Simulation summary

With r2SCAN meta-GGA, we obtain for hcp Pb (after r2SCAN structural relaxation) an average Fermi velocity of 13.7 ×10⁵ m/s.
Calculations on an inhibitor layer of acetylacetone (enol) (bound by Hacac + H* → C5H7O2* + H2) on Si(100)-(2×1):H with one H per dimer atom (A = 1.18 nm², θ = 0.8 molecules nm⁻²) with r²SCAN+rVV10 (remark: this layer may not form) yield an absolute energy of the slab's highest occupied level (vs. vacuum) of -4.08 eV and a vacuum-referenced conduction band minimum (CBM) of the slab of -2.48 eV.
With HSE06 on r²SCAN+rVV10 geometries, we obtain for a freestanding Hf0.5Zr0.5O2 membrane with (001) faces and 2 cation layers, derived from the polar oIII polymorph (Pca2_1) ([001] polar axis, Hf and Zr on alternating atomic planes, adsorption of 2 H2O per face plus transfer of 1 H⁺ from the positive to the negative face in each 26 Å² cell) (remark: not checked against measurements; sensitive to the arrangement of H) a difference in vacuum energy level, positively poled face minus negatively poled face of -0.14 eV.
With HSE06-D3(BJ)//r²SCAN+rVV10, we obtain for the reaction Ga(CH3)3(g) + H* → Ga(CH3)2* + CH4(g) (exchange with a surface group; the molecule's C atom bonds to the surface group's H atom, and the rest of the molecule stays on the surface) at a surface N atom on H-covered AlN(000-1) (H on three top atoms in four, 1.00 nm² cell) (remark: not checked against measurements) an energy barrier measured from the adsorbed state of 1.51 eV, a ΔE‡ measured from the infinitely separated reactants of -0.41 eV and an energy barrier of the reverse surface reaction, from adsorbed products of 0.67 eV.
Calculations on S_{i} diffusion in Cu (space group Fm-3m) with PBEsol on rescaled r²SCAN geometries (remark: not checked against measurements; the small cell strains the saddle, raising its energy) yield a 3D migration energy barrier Em without zero-point correction of 0.63 eV and an Em for 3D diffusion (incl. r2SCAN ZPE) of 0.61 eV.
With ωB97M-V//ωB97X-D3(BJ), we obtain for the gas-phase dissociative electron attachment e⁻ + ZrCp(NMe2) → Zr(NMe2) + Cp⁻ (remark: not checked against measurements; a ground state's spin is unsure) a thermodynamic threshold (T = 0 K) of 2.59 eV.
Calculations on Pt-Si divacancy in Pt2Si (space group I4/mmm) with RPBE (remark: the same calculation in r2SCAN missed its lab check on diffusion in compounds) yield an E_f,eff (300 °C, stoichiometric composition) of 2.06 eV.
Calculations on the gas-phase dissociation i-C4H10⁺ → iBu⁺ (rearranged) + H (parent molecule: isobutane) with ωB97M-V//ωB97X-D3(BJ) (remark: not checked against measurements) yield an E_diss at 0 K of 0.43 eV.
Calculations on N_O + F near the interface of amorphous Al2O3 on amorphous InGaZnO4 (0.2 Å into the a-InGaZnO4 from interface 1) with HISS (remark: one site in one model; a metastable level in HSE06; the glass itself may hold the carrier; includes a wider rearrangement of the stack; its depth differs with its charge; the same calculation in HSE06 missed its lab check) yield a Fermi level above the amorphous InGaZnO4 VBM at which charge states +3 and +2 have equal formation energy of 2.70 eV.
Calculations on gaseous ZrCl2(OEt) (name: dichloro(ethoxo)zirconium) with binary-encounter-Bethe (BEB) theory on Hartree-Fock orbitals with an ωB97M-V threshold (remark: not checked against measurements; Hartree-Fock's electronic state may differ from DFT's) yield a Maxwellian electron-impact ionization rate coefficient at Te = 2 eV of 5.4e-16 m³/s, a Maxwellian electron-impact ionization rate coefficient at Te = 3 eV of 3.6e-15 m³/s, a Maxwellian electron-impact ionization rate coefficient at Te = 5 eV of 2.2e-14 m³/s and a Maxwellian electron-impact ionization rate coefficient at Te = 10 eV of 1.2e-13 m³/s.
Calculations on single bismuth atom on free-standing graphene with a triple vacancy (at the transition state for crossing the sheet) with r²SCAN+rVV10 yield an absolute out-of-plane displacement from the sheet mid-plane of 0.06 Å, a Bader partial charge of bismuth of 1.20 e, a m_Hirshfeld(Bi) of 0.28 μ_B, a total spin moment M_tot of 1 μ_B, a r_min(Bi–C) of 2.10 Å and an energy required to deform the sheet of 3.00 eV.
Calculations on the aqueous cleavage of the Si-Si bond of SiH3-SiH3 (a cluster model of silicon) by water (helped by F⁻) (reactants plus 3 explicit H2O, etchant conc. 1 M, direct non-adduct route) with LC-ωPBE-D3(BJ)/SMD//B3LYP-D4 (remark: this method missed its lab check; no saddle was found, so a constrained structure stands in for it) yield a first-step activation free energy measured from the separated reactants (Si–O formation with Si–Si scission and H transfer, 25 °C) of 122.8 kJ mol⁻¹.